Computed values

## gas-phase reaction Mo(N(CH3)2)4 + SiH(NH2)3 → MoH(N(CH3)2)3 + Si(NH2)3(N(CH3)2), second reactant: a molecular model of a hydride on nitride; surface modeled: silicon nitride
ωB97X-D3(BJ) results
length of the new molybdenum–hydrogen bond in the first reaction product: 1.69 Å
MBO(Mo–H) for the new bond in the first product: 0.92
q_Hirshfeld(Mo) in product 1: 0.62 e
d(Si–N) of the new bond in the second product: 1.72 Å
Mayer bond index for the Si-N bond formed in the second product: 1.11
Hirshfeld atomic charge of Si in the second reaction product: 0.47 e